Simulation summary

At the PBEsol + defect scattering theory level, an Alᵢ center in zirconium trialuminide (Al₃Zr) in No. 139 (tetragonal D0₂₃ phase, Pearson symbol tI16) (remark: not checked against measurements; may not be converged with the cell's size; a host atom left its site as it relaxed; another form has nearly the same energy) shows an average residual resistivity per at.% over crystal directions, dilute limit of 10.9 μΩ cm per at.%.
According to PBEsol ΔSCF on r2SCAN+rVV10 geometries, a C atom (in C4HF6; bonded to 2 F and C) of reacted hexafluorobutadiene (turned into C4HF6 (with H from the slab, on Ru)) on Ru(0001), with a full layer of H in fcc hollows (coverage 0.99 per nm²) (remark: not checked against measurements; other products may be lower) has a C 1s core-level shift relative to C bonded to 2 F and one C in gas-phase C₄F₆ after adding the work function of the adsorbate-free surface of -2.74 eV.
At the r2SCAN + Landauer transport level, the Σ27 (115)[1-10] symmetric tilt grain boundary in rock-salt TiN (remark: this method missed its lab check on pure metals' clean boundaries; may not be converged) shows a RA of 2.22 fΩ m², a ⟨R⟩, average electron reflection probability of 72.4 % and a Landauer conductance per unit area of 0.3261 ×10¹⁵ S/m².
According to transition-state theory on r2SCAN+rVV10, the etch step (*Si)SiHCl2 + H2O(g) → *SiH + SiHCl2(OH)(g) (H2O breaking the last Si-Si back bond) on Si(111), with one H on each top Si atom (1.15 nm² cell) (remark: this method missed its lab check on barriers) has a log10 of the forward rate per vacant site (s⁻¹) from the gas at a reactant partial pressure of 1 Torr and 25 °C of -18.1, a log10 of the forward rate per vacant site (s⁻¹) from the gas at a reactant partial pressure of 1 Torr and 250 °C of -9.3, a log10 of the forward rate per vacant site (s⁻¹) from the gas at a reactant partial pressure of 1 Torr and 600 °C of -4.5, a decadic logarithm of the barrier-crossing rate constant in s⁻¹ from the adsorbed state at 25 °C of -12.7 and a decadic logarithm of the barrier-crossing rate constant in s⁻¹ from the adsorbed state at 250 °C of -2.9.
At the CCSD(T)//PBE0-D3(BJ) level, the gas-phase reaction Al(nPr)3 → AlH(nPr)2 + propene (remark: not checked against measurements) shows a reaction enthalpy ΔHr at T = 298 K of 108.8 kJ/mol.
According to ωB97M(2)//PBE0-D3(BJ), the gas-phase reaction Ir(thd)(cod) + NH3 → Ir(NH2)(cod) + Hthd (cod: 1,5-cyclooctadiene, thd: 2,2,6,6-tetramethyl-3,5-heptanedionato) (remark: not checked against measurements; a species has a lower, rearranged form) has a reaction enthalpy ΔHr at T = 298 K of 193.4 kJ/mol.
According to RPBE + defect scattering theory, chlorine replacing aluminum in Os2Al3 in I4/mmm, No. 139 (the 4e Al site) (remark: not checked against measurements; spin-orbit coupling would change it) has an average residual resistivity per at.% over crystal directions, dilute limit of 30.7 μΩ cm per at.%.
At the r2SCAN-D4//ωB97X-D3(BJ) level, gaseous Co(NH2)(chd)⁻ (quartet, anion of: amido(1,3-cyclohexadiene)cobalt) (remark: the doublet is spin-contaminated, so the true gap may differ much; a ground state's spin is unsure) shows a doublet-state electronic energy with respect to the quartet state of -0.33 eV.
At the ωB97M-V//ωB97X-D3(BJ) level, the gas-phase dissociation Ti(NCO)(OMe)3 → Ti(NCO)(OMe)2 + OCH3 (remark: not checked against measurements) shows a 0 K bond dissociation energy of 3.85 eV.
At the r²SCAN level, an O atom (bonded to 2 In, 1 Ga and 1 Zn; 3.72 Å from the defect) at an O vacancy holding two H (charge 0; as two H on metals; the missing O was bonded to 4 In; nearest metals In at 2.1 Å, In at 2.2 Å, In at 2.6 Å, In at 2.6 Å and In at 3.3 Å) in In-Ga-Zn oxide (amorphous, 4:2:3 metal atomic ratio) (remark: such values missed their lab check; a learned potential made the glass) shows a NQCC C_Q for ¹⁷O of 3.28 MHz and a ηQ of 0.50.
According to optB88-vdW//rev-vdW-DF2, the reaction MoO(HCl)(NH)Cl3* → MoO(NH)Cl3* + HCl* on Mo/N-terminated β-Mo2N(001) (remark: this method puts whole depositions too far uphill) has a reaction energy with each species adsorbed separately of -1.31 eV.
At the scalar-relativistic LDA level, a pair of neutral P and Mn atoms in vacuum (lowest potential curve found, separated-atom asymptote set to zero) (remark: not checked against measurements) shows an interatomic potential at 0.5 Å of 765.1 eV, an interatomic potential at 0.6 Å of 445.7 eV, an interatomic potential at 0.7 Å of 271.7 eV, an interatomic potential at 0.8 Å of 161.1 eV, an interatomic potential at 0.9 Å of 94.07 eV and an interatomic potential at 1 Å of 55.99 eV.
According to HSE06 on r2SCAN geometries, an O atom (bonded to 3 In at 2.05 to 2.14 Å) in amorphous In-Ga-Zn oxide (In:Ga:Zn = 5:1:6) (defect-free, quenched sample 2) (remark: such values missed their lab check; a learned potential made the glass) has a NQCC C_Q for ¹⁷O of 3.62 MHz.
At the r2SCAN + Landauer transport level, Mn at the Σ5 (001) twist grain boundary in fcc Rh (substituting for Rh, 1.38 solute atoms per nm²) (remark: this method missed its lab check on pure metals' clean boundaries; what a magnetic solute adds depends strongly on the functional; may not be converged) shows a ΔRA relative to the clean boundary of 0.045 fΩ m², a RA of 0.443 fΩ m², a ⟨R⟩, average electron reflection probability of 51.3 % and a Landauer conductance per unit area of 1.159 ×10¹⁵ S/m².
According to ωB97M-V//ωB97X-D3(BJ), the gas-phase dissociative electron attachment e⁻ + HiPr-fmd → iPr-fmd⁻ + H (parent molecule: N,N'-diisopropylformamidine) (remark: not checked against measurements) has a thermodynamic threshold (T = 0 K) of 2.11 eV.
At the GGA-PBEsol level, random substitution of aluminum by niobium in niobium trialuminide (Al₃Nb) in No. 139 (12.0 point defects per 100 sites of the D0₂₂ lattice, corresponding to 16% of the aluminum sites) shows a typical spacing from one niobium atom to the closest other niobium atom of 2.84 angstrom, a typical dNN(Nb→Al) of 2.74 angstrom and a typical spacing from one aluminum atom to the closest other aluminum atom of 2.74 angstrom.